With DFT-r2SCAN, we obtain for Mg₂PO₄Cl [Pna2₁, #33] (remark: signs depend on the cell's orientation) an electronic contribution to the electro-optic coefficient r23 of -0.14 pm/V, an electronic contribution to the electro-optic coefficient r33 of 0.01 pm/V, an electronic contribution to the electro-optic coefficient r42 of -0.14 pm/V, an electronic contribution to the electro-optic coefficient r13 of 0.09 pm/V and an electronic contribution to the electro-optic coefficient r51 of 0.09 pm/V.